Within r²SCAN, wesselsite (strontium copper tetrasilicate) is found to have a mean electron mass of 49.00 electron masses.

Li$_2$Ag$_3$PuO$_6$ (C2/m) was studied in r²SCAN, where its mean electron mass equals 2.00 electron masses.

Within r2SCAN+rVV10, Ce$_2$PbAt$_2$ (P$\bar{3}$m1) is found to have a mean electron mass of 0.48 electron masses.

GdZnAsO (P4/nmm) was studied in r²SCAN, where its mean electron mass equals 0.33 electron masses.

C$_{12}$H$_{12}$HgI$_2$N$_2$ (P$\bar{1}$) was studied in r2SCAN+rVV10, where its mean electron mass equals 6.80 electron masses.

Ag$_4$TeSe$_2$ (P1) was studied in r²SCAN, where its mean electron mass equals 0.24 electron masses.

Rb$_2$U$_3$NbO$_{12}$ (C2/m) was studied in r2SCAN+U, where its mean electron mass equals 31.00 electron masses.

UY2Na3Te6 (C2/m) was studied in r2SCAN+rVV10, where its mean electron mass equals 0.49 electron masses.

Within r²SCAN, Cm$_6$ReO$_{12}$ (R$\bar{3}$) is found to have a mean electron mass of 28.00 electron masses.

Tl2AsHS4 (P1) was studied in r2SCAN+rVV10, where its mean electron mass equals 0.85 electron masses.

Ba$_3$AgBiO$_6$ (R$\bar{3}$c) was studied in r²SCAN, where its mean electron mass equals 0.52 electron masses.

Ho(SeO$_3$)F (P2$_1$/c) was studied in r²SCAN, where its mean electron mass equals 1.60 electron masses.